DFT results

## Al<sub>2</sub>Ga<sub>2</sub>N<sub>2</sub>AsP (P2), P-site Si, 1 out of 4
DFT (PBE) results
density of electronic states g(E) within roughly 0.4 eV on either side of the Fermi level: 0.178 states/eV per atom

## ordered GaP<sub>0.4</sub>As<sub>0.6</sub>(11-20) surface (R3m), 3.9-Å-thick slab
SevenNet-0+D3(BJ) (machine-learned potential) results
E<sub>surf</sub>: 0.72 J/m2

## PbSiGe<sub>2</sub>(11-20) surface (P3m1), 4.1-Å-thick slab
optB88-vdW results
work function Φ: 4.35 eV

## Si<sub>3</sub>H (P-3m1), two-dimensional structure, 1-layer
DFT (LDA) results
ionisation energy: 4.71 eV

## GaAu, film, in (001) orientation,, ~9 Å thick, outermost Ga replaced by Zn
DFT (PBEsol) results
work function Φ: 4.27 eV

## In2SeS (P21/m), sheet, 1 layer
DFT (LDA) results
electron affinity: 4.04 eV

## Ni3Au2 (R-3m)
SevenNet-0 (machine-learned potential) results
shear modulus (VRH average): 25.95 GPa
Hill-averaged Young's modulus: 73.77 GPa
stiffness matrix element C11: 215.7 GPa
stiffness matrix element C12: 156.2 GPa
stiffness matrix element C13: 116.7 GPa
stiffness matrix element C33: 206.4 GPa

## InYN<sub>2</sub>(110) surface (P4/mmm), 4.8-Å-thick slab
PW91 results
remark: doubtful
density of electronic states g(E) within roughly 0.2 eV on either side of the Fermi level: 0.097 states/eV per atom

## 2H-WS<sub>2</sub> (P6<sub>3</sub>/mmc)
r2SCAN+D3(BJ) results
cell length a: 3.169 Å
unit cell dimension c: 12.39 Å
measured: a = 3.145, c = 12.25 Å (molybdenite)

## CuPt-ordered InGaP2 (R3m)
DFT (PBE) results
cell length a: 4.051 Å
unit cell dimension c: 19.92 Å

## ordered PtS<sub>0.5</sub>SeTe<sub>0.5</sub> (P3m1)
r2SCAN+rVV10 results
density of electronic states g(E) within roughly 0.4 eV on either side of the Fermi level: 0.258 states/eV per atom

## Hf2TiSiO8 (Imm2)
DFT (PBEsol) results
E<sub>form</sub>: -3.20 eV per atom

## Ga<sub>2</sub>Te<sub>5</sub>(100) surface (I4/m), 3.9-Å-thick slab
DFT (r2SCAN) results
average nearest-neighbour interatomic distance: 2.676 Å
separation of the film's two opposite outermost atomic planes: 2.678 Å
shortest interatomic distance d<sub>min</sub>: 2.603 Å

## BN (Cmc2<sub>1</sub>), neutral native B interstitial, +1% biaxial (11-20) strain, 32-atom supercell, N-rich conditions
DFT (LDA) results
remark: doubtful: it includes the strain energy of another functional's geometry
formation energy E<sub>f</sub>: 13.86 eV

## SrCaW2O8 (I-4)
DFT (PBE) results
E<sub>form</sub>: -2.65 eV per atom

## HfCaRb<sub>2</sub>Se<sub>4</sub> (C2/m)
HSE06@PBE results
calculated lowest direct bandgap: 2.028 eV